## Co6Mg2C (Fm-3m)
r²SCAN results
Im ε_inter at ħω = 0.5 eV: 83
Im ε_inter at ħω = 0.75 eV: 60
Im ε_inter at ħω = 1 eV: 39
Im ε_inter at ħω = 1.25 eV: 30
Im ε_inter at ħω = 1.5 eV: 22
Im ε_inter at ħω = 2 eV: 19